First-principles data

Formula & Space group & Theory & Result \\
\hline
Ba2InSbS5 & Cmc21 & HSE06 + SOC & intrinsic Seebeck coefficient along the b axis at 900 K 3 μV/K \\
Ti2FeNiRh2Al2 & P-4m2 & r²SCAN + SOC & magnetocrystalline anisotropy constant 0.054 MJ/m³; magneto-crystalline anisotropy energy E$_{MCA}$ 0.036 meV per magnetic atom \\